Simulation summary

r²SCAN+D3(BJ) gives a Se-for-O substitution (SeO) (site 1 of 2) in MgY2HfO6 (space group R3, #146) (1 out of 24) a substitutional energy of 5.5 eV.